GaAlNP (Pmm2), -2% biaxial strain in the (001) plane; r²SCAN+D3(BJ); atomic volume: 14.7 Å³/atom